First-principles data

- bare rutile SnO2(110), ordered monolayer of the carboxylic acid C8H8O2 (R-COOH → RCOO* + H*, R = benzyl, H* on a surface anion): optB88-vdW on rev-vdW-DF2 geometries (remark: not checked against measurements; sensitive to the slab's thickness; a small difference, which magnifies errors) differential reaction energy per molecule from 2.33 to 3.11 molecules/nm² (negative = favorable) -2.4 eV
- a-InGaZnO (In:Ga:Zn = 1:4:1), O atom (bonded to 1 In, 2 Ga and 1 Zn; 2.51 Å from the defect) at an O vacancy holding two H (charge 0; as two H on metals; the missing O was bonded to 1 In, 1 Ga and 1 Zn; nearest metals Zn at 2.1 Å, Ga at 2.2 Å, In at 2.6 Å, Ga at 2.8 Å and Zn at 3.1 Å): DFT-r2SCAN (remark: such values missed their lab check; a learned potential made the glass) ¹⁷O QCC (C_Q) 1.73 MHz, η (EFG) 0.67
- Zn(C2H5)2 adsorbed on the (111) surface of Ir precovered with 2.5 Me-amd per nm², 1.61 nm² cell, Me-amd: N,N'-dimethylacetamidinate: r2SCAN+rVV10//rev-vdW-DF2 (remark: the same calculation in rev-vdW-DF2 missed its lab check on clean surfaces; an adsorbed state may be short-lived) Ead (negative = bound) -1.55 eV
- monoclinic HfO2 (P21/c), C on O's site next to Si on Hf's site, on the O site with 4 Hf neighbours at a mean 2.20 Å, net spin 1 μB at charge -1 and 0 μB at charge -2: DFT-HSE06 (remark: one charge is never the lowest (negative U); the host also self-traps holes; from an extrapolated curve; such barriers missed their lab check, and real ones can be far lower) classical hole capture barrier at charge -2 from the configuration coordinate diagram 1.38 eV
- reconstructed α-cristobalite SiO2(101) with NH2, after replacing 4.9 NH2 per nm² by F, reaction NH2(surface) + 1/2 F2(g) → F(surface) + 1/2 N2(g) + H2(g), cell area 1.63 nm²: rev-vdW-DF2//r2SCAN+rVV10 (remark: not checked against measurements; a rebuilt layer, which a real surface needn't reach; the surface is metastable, as it has a lower form) mean energy change of the reaction on going from zero to this coverage -2.59 eV
- a-InGaZnO (In:Ga:Zn = 2:3:1), Ga atom (bonded to 4 O; to 5 O without the defect; 3.01 Å from the defect) at an O vacancy (charge +2; the missing O was bonded to 1 In and 2 Ga; nearest metals Ga at 2.0 Å, In at 2.0 Å, Ga at 3.0 Å, Ga at 3.1 Å and Ga at 3.5 Å): LAK on r2SCAN geometries (remark: such values missed their lab check; a learned potential made the glass) ⁷¹Ga quadrupole coupling C_Q (eQV_zz/h) -25.7 MHz
- SiO2 on 4H-SiC(0001) and (000-1), added N atom (bonded to 3 Si at 1.77 to 1.78 Å; 0.9 Å into the 4H-SiC from the interface at the C face (000-1) of 4H-SiC) at a C dangling bond (backed by three Si) with N in place of the C (charge 0; 0.9 Å into the 4H-SiC from the interface at the C face (000-1) of 4H-SiC) in a stack: DFT-HSE06 (remark: one small model of the interface) ground-state IAO charge of N -1.04 e
- aluminium nitride (P63mc), periodically ordered alloy containing 1 Sb_N per 8 N lattice sites, B4 parent lattice, cell formula Al8N7Sb, cell symmetry P3m1, total charge 0, shear plane (10-10), shear direction [-12-10], all other stresses zero: DFT-PBEsol τ_true at shear strain γ = 17.5% 8.42 GPa, τ_true at shear strain γ = 21% 9.08 GPa, τ_true at shear strain γ = 21.9% 9.17 GPa, τ_true at shear strain γ = 22.3% 9.12 GPa, τ_true at shear strain γ = 22.8% 8.59 GPa
- zircon-type hafnium(IV) silicate, Si–H complex (Si_{Hf}–H_{i}), charge +2, spin 1/2, about C1 symmetry, nucleus: Si with 5 O at 1.68 to 1.92 Å and 1 Si at 2.51 Å, part of the defect, 3.18 Å from the atom with the most spin: DFT-HSE06 (remark: the isotropic part lacks core polarization) smallest-magnitude principal value of the ²⁹Si hyperfine tensor 0.07 MHz, intermediate-magnitude principal value of the ²⁹Si hyperfine tensor 1.13 MHz, largest-magnitude principal value of the ²⁹Si hyperfine tensor 1.28 MHz
- β-gallium sesquioxide (C2/m), S–vacancy complex (S_{O}–V_{O}), charge +1, spin 1/2, on the O site with 3 Ga at a mean 1.91 Å and the O site with 3 Ga at a mean 1.91 Å, about C1 symmetry, nucleus: S with 3 Ga at 2.19 to 2.37 Å, part of the defect, 2.78 Å from the atom with the most spin: PBEsol on HSE06 geometries (remark: this charge is never the stable one; the isotropic part lacks core polarization) isotropic hyperfine parameter a for ³³S 58.0 MHz, b(³³S) [A∥ = a + 2b] 6.20 MHz
- amorphous GeS2 network, one H2O molecule, in the limiting constriction of one cell, whose centre lies 2.58 Å from the nearest atom of the undistorted network, shortest contact 2.44 Å for H···S: rev-vdW-DF2 on r2SCAN+rVV10 geometries (remark: not checked against measurements; a learned potential made the glass; what the saddle joins is unconfirmed; the barrier is only a lower bound for its path; one of the path's saddles is unconfirmed, so the barrier may be too low; a lower path may be missing) permeation activation energy EP (maximum along the most favorable pathway through the glass, measured from the free gas) 0.09 eV, diffusion activation energy ED (maximum along the most favourable pathway through the glass, measured from the most stable site) 1.31 eV
- silicon (111) surface, initially bare with a (2×2) adatom and rest-atom structure, with 2.6 × 10¹⁴ Br atoms/cm² adsorbed, reaction Br(g) → Br(surface), cell area 1.53 nm²: HSE06//r2SCAN+rVV10 (remark: r2SCAN+rVV10 missed its lab check on metals) mean energy change of the reaction on going from zero to this coverage -3.45 eV
- hexagonal carborundum (P63mc), Ni_i at the 90° Si-core Shockley partial in the basal plane, 4H polytype, Burgers vector 1/3⟨1-100⟩, line along ⟨11-20⟩, glide plane (0001), core structure: glide set, with the single-period reconstruction, one defect per 12.3 Å of line: HSE06 on r2SCAN geometries (remark: the same calculation in r2SCAN missed its lab check in Si; the clean core has a lower form, which was corrected for) binding energy to the dislocation (positive = attractive) at a Fermi level 0.76 eV above the VBM 2.53 eV, binding energy to the dislocation (positive = attractive) at a Fermi level 2.61 eV above the VBM 1.96 eV
- cubic diamond (carbon), Zr substitutional, charge +1, spin 1/2, about Cs symmetry, nucleus: C with 4 C at 1.49 to 1.58 Å and 1 Zr at 2.54 Å, 1.49 Å from the atom with the most spin, mean of 2 alike: r2SCAN on HSE06 geometries N↑ − N↓ in the atom's Voronoi cell 0.015 electrons
- Si-substituted BAs (F-43m, As-site dopant fraction 6.25%, dopant concentration 2.3×10²¹ cm⁻³), periodic charge-neutral doping, pristine r2SCAN lattice constants, SOC not included: TASK on r2SCAN geometries (remark: not checked against measurements) zone-folding-corrected Fermi velocity ratio vF(doped)/vF(undoped band) 0.98, unfolded-band spectral weight at kF 91 %, fraction of the band's weight on silicon at the Fermi surface 5.9 %, pre-doping band weight on the replaced atom at EF 3.6 %
- antimony interstitial in amorphous NbN, starting positions at the largest voids, after relaxation, mean over sites: RPBE on r2SCAN geometries (remark: the same calculation in r2SCAN missed its lab check; a learned potential made the glass; other atoms move most in some hops; an estimate, as the glass settled further at some sites; the glass settled further at some sites; single hops understate the barrier to diffusion) E_sol at the saddle point of the easiest hop, referenced to bulk Sb 4.12 eV
- the reaction cyclo[C(CH)CHCHCHCH]* → cyclo[CCHCHCHCH]* + CH* on Si-terminated HfSi(210) (axes b < c < a): rev-vdW-DF2 (remark: this method missed its lab check) energy barrier for the surface reaction from the adsorbed initial state 1.56 eV
- hexagonal vanadium(III) nitride (P-6m2), Mg at an interstitial site: DFT-r2SCAN (remark: a structure wasn't relaxed in its final electronic state) magnetic moment on the Mg atom 0 Bohr magnetons, relaxation volume ΔV_rel 15.7 Å3, shortest magnesium-nitrogen distance 1.78 angstrom, shortest magnesium-vanadium distance 2.21 angstrom
- AlHCl* → AlH* + Cl* step on a η2-CuAl(001) slab with Al/Cu termination, Miller indices referred to axes b < c < a: rev-vdW-DF2 (remark: the saddle has no imaginary mode on a rigid slab) stretched Al-Cl bond length in the TS geometry (bond breaking) 3.05 angstrom, transition-state net Bader charge of the adsorbate -1.00 e, zero-point energy contribution to the forward activation barrier -0.01 eV
- hexagonal yttrium (P63/mmc), cleavage fracture on (11-20) planes, fracture between adjacent planes of atoms initially 1.84 Å apart: DFT-r2SCAN (remark: a lower, probably false magnetic state was set aside) cleavage stress σ at an opening of 0.15 Å (unrelaxed) 3.46 GPa, cleavage stress σ at an opening of 0.3 Å (unrelaxed) 5.97 GPa, cleavage stress σ at an opening of 0.45 Å (unrelaxed) 7.65 GPa, cleavage stress σ at an opening of 0.6 Å (unrelaxed) 8.64 GPa, cleavage stress σ at an opening of 0.8 Å (unrelaxed) 9.21 GPa, cleavage stress σ at an opening of 0.9 Å (unrelaxed) 9.26 GPa
- cubic cobalt monoaluminide (Pm-3m), under uniaxial tension along [221], all other stress components relaxed: DFT-r2SCAN (remark: run without spin, though a magnetic state lies lower at the highest stress; past the first instability in r2SCAN) shortest Co–Al bond length at peak stress among bonds present in the unstrained crystal 2.4 angstrom, maximum Co–Al bond length at peak stress (bonds as defined in the unstrained crystal) 3.04 angstrom, smallest cobalt–cobalt separation at maximum stress between atoms that were neighbours at zero strain 2.84 angstrom, maximum Co-Co distance at maximum stress among pairs that are neighbors at zero strain 3.09 angstrom, smallest aluminum–aluminum separation at maximum stress between atoms that were neighbours at zero strain 2.84 angstrom, maximum Al-Al distance at maximum stress among pairs that are neighbors at zero strain 3.09 angstrom
- cubic copper (Fm-3m), [1-10] step on the (110) surface, no reconstruction, monolayer-high: DFT-PBEsol (remark: the same calculation in r2SCAN+rVV10 missed its lab check; not converged with the slab's thickness or the k-mesh) line energy of an isolated step (extrapolated from terraces 5.4 to 16.1 Å wide) 2.3 meV/Å
- amorphous indium gallium oxide with an atomic In:Ga ratio of 3:1, O atom (bonded to 2 In and 1 Ga at 1.82 to 2.20 Å), pristine, quenched model 7: LAK on r2SCAN geometries (remark: such values missed their lab check; a learned potential made the glass) ¹⁷O QCC (C_Q) 3.43 MHz
- amorphous indium gallium oxide with an atomic In:Ga ratio of 1:5, O atom (bonded to 3 Ga; 2.95 Å from the defect) at an O vacancy with two H 4.2 and 7.2 Å away (charge +2; as one H on metal and a hydroxyl; the missing O was bonded to 3 Ga; the metals nearest to the vacant site are Ga at 1.9 Å, Ga at 2.2 Å, Ga at 2.3 Å, Ga at 3.0 Å and Ga at 3.0 Å): HSE06 on r2SCAN geometries (remark: such values missed their lab check; a learned potential made the glass) ¹⁷O QCC (C_Q) 7.29 MHz
- O vacancy near the interface of SiO2 on strain-relaxed Si0.25Ge0.75(001), d = 1.6 Å from interface 2 into a-SiO2, local coordination 2 × Si: DFT-HSE06 (remark: one site in one model) total spin moment in charge state 0 0.00 Bohr magnetons, shortest Si···Si separation across the vacancy, charge state 0 2.41 angstrom
- bare cubic TaN(100), distorted, etch step *NH2 + *NH → *N + NH3(g) (NH3 forming from NH2 and a neighbouring NH; once the site has reacted with 3 HCl), cell area 1.54 nm²: rev-vdW-DF2//r2SCAN+rVV10 (remark: not checked against measurements; a higher saddle may lie on the way; its electronic state is in doubt; other bonds change too; the ideal slab's distortion is peculiar to this cell; the initial surface may have a lower form; the reference surface relaxed to a lower form; the saddle covers only a later part of the step) activation energy 1.06 eV
- zinc-blende CdTe (F-43m), Cl on Te's site next to a vacancy of Cd, in its lowest form at each charge: DFT-r2SCAN (remark: not checked against measurements) P_min (q = +1, EF at VBM), lowest principal value of the elastic dipole tensor Pij (P > 0 for expansion) -5.7 eV, intermediate principal value of the force dipole tensor (elastic dipole, positive for dilation of the crystal) in the +1 charge state, EF at the valence band top -0.9 eV, largest eigenvalue of the defect force-dipole tensor at charge +1, with the Fermi level at the valence band edge (positive when the defect expands the lattice) 0.4 eV
- the reaction CH3N(CH)CH2* → CH3NCH2* + CH* on Al-terminated Ni2Al3(10-11): optB88-vdW//rev-vdW-DF2 (remark: not checked against measurements) reaction energy with each species adsorbed separately -1.46 eV
- β-Si3N4(0001) with 6.0 NH2 and 6.0 NH per nm², band of the symmetric N-H stretch of weakly hydrogen-bonded NH2 bonded to Si (5 modes per cell) at the reacting site before the step N-MoF5* + NH3 → N-MoF4(NH2)* + HF (earlier: MoF6 binds at N-H and loses F as HF; one surface proton had also moved), 1.5 nm² cell: r2SCAN+rVV10 average length of the stretching bonds 1.012 angstrom, bond-projected interatomic force constant in Cartesian coordinates 41.8 eV/Å², H···F/N H-bond length 2.40 angstrom
- monoclinic ZrO2 (P21/c), Te on O's site, charge -1, spin 1/2, on the O site with 3 Zr at a mean 2.09 Å, about C1 symmetry, nucleus: Zr with 7 O at 2.04 to 2.39 Å and 1 Te at 3.41 Å, 4.12 Å from the atom with the most spin: DD-PBE0 on HSE06 geometries (remark: hardly checked against measurements for such a metal; much of the isotropic part may be the PAW potential's error; the isotropic part is numerically unsure by about 3 MHz; the orbital term is left out, and may be large; the isotropic part lacks core polarization) isotropic component of the ⁹¹Zr hyperfine tensor 3.49 MHz
- Ge(110) terminated with one F per outermost Ge atom, etch step (*Ge)GeF3 + F(g) → *Ge• + GeF4(g) (F• breaking the last Ge-Ge back bond; once the site has reacted with 2 F2), cell area 1.36 nm²: HSE06-D3(BJ)//r2SCAN+rVV10 with a ωB97M-V cluster correction (remark: not checked against measurements; other bonds change too) overall reaction energy, separated reactants to separated products -3.36 eV, reaction energy before product desorption, relative to the separated reactants -3.78 eV, energy change on desorption of the gaseous product 0.42 eV
- bare Ag(111) following oxygen adsorption, 3.5 × 10¹⁴ cm⁻² O added, reaction O(g) → O(surface), cell area 0.86 nm²: r2SCAN+rVV10 (remark: this method missed its lab check) mean energy change of the reaction on going from zero to this coverage -3.44 eV